Relaxed structures from a DFT study of ZrCl4 adsorbed on fluorinated anatase TiO2(001), with 4.7 terminal F per nm²

They can include metastable forms and reference structures, such as a clean host or a free molecule. Learned potentials proposed many of the starting structures, and made any amorphous part.

A slab (Cl4F12O66Ti36Zr), relaxed in r2SCAN+rVV10 with the first 57 atoms held:
119
Lattice="11.3252 0 0 0 11.3252 0 0 0 31" pbc="T T F"
F 3.768 4.335 5.008
F 7.544 4.325 5
F 11.319 4.337 5.009
F 3.769 6.906 5.009
F 7.546 6.896 5.016
F 11.319 6.907 5.008
O 3.77 1.609 5.82
O 7.545 1.607 5.821
O 11.318 1.609 5.819
O 3.769 9.633 5.819
O 7.543 9.63 5.817
O 11.322 9.633 5.818
Ti 3.769 3.296 6.407
Ti 7.545 3.295 6.405
Ti 11.319 3.296 6.407
Ti 3.769 7.946 6.407
Ti 7.545 7.944 6.408
Ti 11.32 7.946 6.406
Ti 3.769 11.283 6.59
Ti 7.544 11.28 6.59
Ti 11.319 11.283 6.589
O 1.882 3.5 6.858
O 5.658 3.503 6.857
O 9.432 3.503 6.857
O 1.882 7.74 6.858
O 5.657 7.74 6.858
O 9.433 7.743 6.859
O 1.882 11.284 6.949
O 5.657 11.283 6.949
O 9.432 11.28 6.949
O 3.77 3.715 8.383
O 7.545 3.715 8.383
O 11.32 3.714 8.383
O 3.77 7.529 8.384
O 7.545 7.529 8.384
O 11.32 7.528 8.384
O 3.769 11.283 8.504
O 7.545 11.282 8.504
O 11.319 11.285 8.504
Ti 1.884 3.74 8.813
Ti 5.659 3.74 8.813
Ti 9.433 3.74 8.813
Ti 1.882 7.504 8.814
Ti 5.657 7.505 8.814
Ti 9.433 7.505 8.814
Ti 1.882 11.285 8.899
Ti 5.657 11.286 8.899
Ti 9.432 11.286 8.899
O 1.883 5.622 9.229
O 5.657 5.622 9.229
O 9.433 5.622 9.229
O 1.882 1.847 9.27
O 5.657 1.847 9.27
O 9.431 1.847 9.27
O 1.881 9.396 9.271
O 5.657 9.396 9.271
O 9.433 9.396 9.272
O 1.878 3.741 10.811
O 5.606 3.737 10.79
O 9.477 3.745 10.825
O 1.931 7.495 10.831
O 5.607 7.488 10.837
O 9.421 7.507 10.802
O 1.89 11.29 10.865
O 5.674 11.302 10.869
O 9.409 11.282 10.859
Ti 1.836 1.867 11.229
Ti 5.71 1.868 11.229
Ti 9.435 1.873 11.24
Ti 1.885 5.618 11.245
Ti 5.633 5.606 11.233
Ti 9.42 5.645 11.231
Ti 1.978 9.374 11.242
Ti 9.324 9.382 11.244
Ti 5.666 9.367 11.262
O 11.318 1.818 11.627
O 3.77 1.862 11.642
O 7.557 1.921 11.628
O 7.524 5.547 11.582
O 0.01 5.625 11.644
O 0.004 9.399 11.607
O 7.519 9.391 11.601
O 3.787 9.485 11.65
O 3.752 5.571 11.712
O 9.426 5.841 13.147
O 9.449 1.698 13.21
O 1.845 1.919 13.215
O 5.691 1.994 13.221
O 5.664 5.37 13.215
O 9.415 9.318 13.228
O 1.935 9.357 13.215
O 5.619 9.402 13.243
O 1.852 5.483 13.264
Ti -0.001 9.43 13.417
Ti 3.773 1.878 13.506
Ti 11.323 1.64 13.614
Ti 7.548 1.743 13.622
Ti 7.53 5.501 13.557
Ti 11.302 5.499 13.595
F 7.373 7.468 13.556
Ti 3.762 5.219 13.672
Ti 7.516 9.474 13.743
Ti 3.784 9.773 13.696
O 7.472 11.294 13.767
O 10.954 3.747 13.918
O 0.057 11.179 13.9
O 8.006 3.775 13.956
F 0.096 7.567 13.976
O 3.777 0.166 14.156
O 3.728 3.554 14.28
F 3.818 6.342 15.011
F 3.746 8.93 15.227
F 10.711 5.585 15.478
F 7.597 9.226 15.478
Zr 9.492 3.847 15.563
Cl 7.754 5.791 15.91
Cl 7.794 1.907 16.023
Cl 11.178 1.895 15.996
Cl 9.671 4.037 17.912
